First-principles data

DFT (r2SCAN) predicts that an In atom (neighbours O at 2.05, 2.06, 2.08, 2.15 and 2.24 Å; nearest metal Ga at 2.78 Å) in a-InGaZnO4 (low density, 4.75 g/cc) (defect-free, melt-quenched sample 5) (remark: not checked against measurements; a learned potential made the glass) has an initial-state ΔBE(In 1s) vs. the In mean in the defect-free film of 0.12 eV.